First-principles data

Cd3ZnS2Te2 (R3m) by r2SCAN -> energy of formation -0.67 eV per atom
GaHgC4N4S4 (I-4) by MS-B86bl (remark: doubtful: it includes the strain energy of another functional's geometry) -> energy of formation 0.22 eV per atom
SnV2PtS8 (P2/m) by r2SCAN+D3(BJ) -> energy of formation -0.73 eV per atom
ZnZr3N2 (P6_3/mmc) by PBEsol -> energy of formation -1.35 eV per atom
GdSb2 (P4/nmm) by PBEsol -> energy of formation -0.74 eV per atom
Co6PdFe2 (C2/m) by HSE06 (remark: doubtful: it includes the strain energy of another functional's geometry) -> energy of formation -0.10 eV per atom
vanadium digermanide (VGe2) (Fddd) by SCAN (remark: doubtful: it includes the strain energy of another functional's geometry) -> energy of formation -0.18 eV per atom
PtCu6 (R-3) by HSE06 -> energy of formation -0.10 eV per atom